DFT results

Calculations on Mo(CH2CHCH2)3(CH2CHCH) on O-precovered Mo(110) (9.1 O/nm²) (slab cell with a surface area of 1.75 nm²) with RPBE//rev-vdW-DF2 (remark: the same calculation in rev-vdW-DF2 missed its lab check on clean surfaces) yield a formation energy (against Mo(s), CH4(g) and H2(g)) of 16.17 eV and a change in adsorption energy from the clean surface (positive if weaker) of 3.51 eV.
With RPBE//rev-vdW-DF2, we obtain for CH2CH(O)CCH adsorbed on the Ir (100) facet (remark: the same calculation in rev-vdW-DF2 missed its lab check) a formation energy (against CH4(g), H2O(g) and H2(g)) of 5.42 eV.
With RPBE//rev-vdW-DF2, we obtain for Hf(NH2)F* on Hf/N-terminated HfN(100) (remark: the same calculation in rev-vdW-DF2 missed its lab check) a formation energy (against Hf(s), HF(g), NH3(g) and H2(g)) of -2.41 eV.
With optB88-vdW//rev-vdW-DF2, we obtain for CHCN adsorbed on Al/Ru-terminated RuAl(110) (remark: the same calculation in rev-vdW-DF2 missed its lab check) a formation energy (against CH4(g), NH3(g) and H2(g)) of 3.24 eV.
With DD-PBE0, we obtain for Cl on O's site in amorphous Ga-Zn oxide (Ga:Zn = 1:1) (at an O site originally bonded to Ga at 1.85 Å, Ga at 1.89 Å, Zn at 1.97 Å, Fermi level at the conduction band minimum, against ½Cl2 and ½O2) (remark: a learned potential made the glass; not checked against measurements; one site in one model; includes a lasting rearrangement of the glass) a formation energy (charge -1) of 2.53 eV.
Calculations on interstitial H near the interface of orthorhombic Hf0.5Zr0.5O2(100) on amorphous SiO2 (6.2 Å into the orthorhombic Hf0.5Zr0.5O2 from interface 2, bonded to 1 O at charge +1, bonded to 1 Hf + 1 Zr at charge -1, Fermi level at the VBM of orthorhombic Hf0.5Zr0.5O2, against H2 molecules) with HISS (remark: one site in one model; the H stays a proton, with its electrons on the stack's own atoms; not checked against measurements) yield a formation energy (charge 0) of 2.68 eV.
Calculations on Al(N(CH3)2)2 on Al-terminated Ni2Al3(10-11) with RPBE//rev-vdW-DF2 (remark: the same calculation in rev-vdW-DF2 missed its lab check) yield a formation energy (against Al(s), CH4(g), NH3(g) and H2(g)) of 3.38 eV.
Calculations on an O vacancy near the interface of amorphous SiO2 on β-Ga2O3(-201) (3.7 Å into the β-Ga2O3 from interface 1, at a site bonded to 3 Ga, Fermi level at the VBM of β-Ga2O3, against O2 molecules) with HISS (remark: one site in one model; not converged with the cell's size; not checked against measurements) yield a formation energy (charge +1) of 1.67 eV.
Calculations on the S_O defect near the amorphous HfO2/1L MoS2 interface (1.4 Å into the amorphous HfO2 from interface 2, at a site bonded to 3 Hf, Fermi level at the VBM of monolayer MoS2, against orthorhombic S8 and O2 molecules) with HISS (remark: one site in one model; a nearby site is lower; a lower state of another sort isn't counted; includes a wider rearrangement of the stack; not checked against measurements) yield a formation energy (charge +3) of -1.72 eV.
Calculations on silicon substituted for carbon near the interface of SiO2 with the (1-100) face of 4H-SiC (0.2 Å into the amorphous SiO2 from interface 2, at a site bonded to 1 O + 3 Si, Fermi level at the VBM of 4H-SiC, against Si and graphite) with r²SCAN (remark: one site in one model; its depth differs with its charge; not checked against measurements) yield a formation energy (charge +1) of -0.14 eV.
Calculations on hydrogen atom adsorbed on Al/Ir-terminated IrAl (110) with Al precoverage of 15.6 per nm² (slab cell with a surface area of 1.02 nm²) with rev-vdW-DF2 (remark: this method missed its lab check on clean surfaces) yield a formation energy (against H2(g)) of -0.19 eV and a change in adsorption energy from the clean surface (positive if weaker) of 0.43 eV.
Calculations on NH2 adsorbed on the (10-15) surface of Ru precovered with 2.4 Me-amd per nm² (1.69 nm² cell, Me-amd: N,N'-dimethylacetamidinate) with optB88-vdW//rev-vdW-DF2 (remark: the same calculation in rev-vdW-DF2 missed its lab check on clean surfaces) yield a formation energy (against NH3(g) and H2(g)) of -0.79 eV.
Calculations on CHCCH adsorbed on Rh(100) with optB88-vdW//rev-vdW-DF2 (remark: the same calculation in rev-vdW-DF2 missed its lab check) yield a formation energy (against CH4(g) and H2(g)) of 2.92 eV.
With RPBE//rev-vdW-DF2, we obtain for N adatom on Al-terminated NiAl(100) (remark: the same calculation in rev-vdW-DF2 missed its lab check) a formation energy (against NH3(g) and H2(g)) of -0.23 eV.
Calculations on CH2CHCHC adsorbed on the Co (0001) facet with r2SCAN+rVV10//rev-vdW-DF2 (remark: the same calculation in rev-vdW-DF2 missed its lab check) yield a formation energy (against CH4(g) and H2(g)) of 4.61 eV.
With r²SCAN, we obtain for N_O point defect close to the interface of amorphous HfO2 on amorphous InGa3Zn2O8 (1.5 Å into the amorphous InGa3Zn2O8 from interface 1, at a site bonded to 2 Ga + 1 Hf, Fermi level at the VBM of amorphous InGa3Zn2O8, against N2 molecules and O2 molecules) (remark: one site in one model; not checked against measurements) a formation energy (charge 0) of 4.77 eV and a formation energy (charge -1) of 5.95 eV.
Calculations on N on O's site near the interface of Al2O3 on GaN(0001) (0.8 Å into the amorphous Al2O3 from interface 1, the Ga face, (0001), of GaN against Al2O3, at a site bonded to 2 Al + 1 Ga, Fermi level at the VBM of GaN, against N2 molecules and O2 molecules) with HISS (remark: one site in one model; not checked against measurements) yield a formation energy (charge +1) of 3.98 eV, a formation energy (charge 0) of 5.10 eV and a formation energy (charge -1) of 6.94 eV.
With HSE06, we obtain for interstitial Si near the interface of HfO2/SiO2 on Si(001) (2.2 Å into the amorphous SiO2 from interface 2, the first interface of SiO2 with HfO2, bonded to 4 O at charge +2, bonded to 2 O at charge 0, Fermi level at the VBM of Si, against Si) (remark: one site in one model; its depth differs with its charge; not checked against measurements) a formation energy (charge +1) of 1.95 eV.